Calculated properties

fluorite-type CuAl2 [Fm-3m], (111)-oriented surface, Al termination above Cu | DFT (r2SCAN) | outer atoms move out from slab middle (Al) -0.12 Å
Ca4MnF10 [R-3m], (0001) surface, ending in F over Ca, F, F, Ca, F and F | r2SCAN+U | outer atoms move out from slab middle (F) 0.01 Å
beta-NiC2O4, (010)-oriented surface, 2 O termination above C | r2SCAN+U | outer atoms move out from slab middle (O) 0.05 Å
CaAsO3 [P-1], (001)-oriented surface, AsO2 termination above As | DFT (r2SCAN) | outer atoms move out from slab middle (As) 0.43 Å
Y2In [P6_3/mmc], (0001)-oriented surface, Y termination above Y2In2 | DFT (r2SCAN) | outer atoms move out from slab middle (Y) -0.05 Å
SrCaPd2Sn4 [Amm2], (010) surface, ending in SrCaPd2Sn4 over SrCaPd2Sn4 | DFT (r2SCAN) | outer atoms move out from slab middle (Pd) -0.21 Å | outer atoms move out from slab middle (Ca) -0.24 Å | outer atoms move out from slab middle (Sn) 0.15 Å | outer atoms move out from slab middle (Sr) 0.11 Å
Na2Cu5Si4O14 [P-1], (010)-oriented surface, Cu termination above CuO | DFT (r2SCAN) | outer atoms move out from slab middle (Cu) -0.52 Å
Pt8In2As [P4/mmm], (101) surface, ending in half a plane of Pt over Pt and Pt | DFT (r2SCAN) | outer atoms move out from slab middle (Pt) -0.29 Å
Ag2CdSnTe4 [I-42m], (001)-oriented surface, a half-occupied layer of Ag termination above 2 Te | r2SCAN+rVV10 | outer atoms move out from slab middle (Ag) -1.40 Å
Y6WO12 [R-3], (21-34) surface, ending in 2 O over Y6WO8 | DFT (r2SCAN) | outer atoms move out from slab middle (O) -0.02 Å
ScAgGe [P-62m], (10-10)-oriented surface, a half-occupied layer of ScAgGe termination above Ag | DFT (r2SCAN) | outer atoms move out from slab middle (Ag) -0.23 Å | outer atoms move out from slab middle (Sc) -0.27 Å | outer atoms move out from slab middle (Ge) 0.13 Å
Sc6AsO12 [R-3], (14-50)-oriented surface, 2 O termination above Sc6AsO8 | DFT (r2SCAN) | outer atoms move out from slab middle (O) -0.02 Å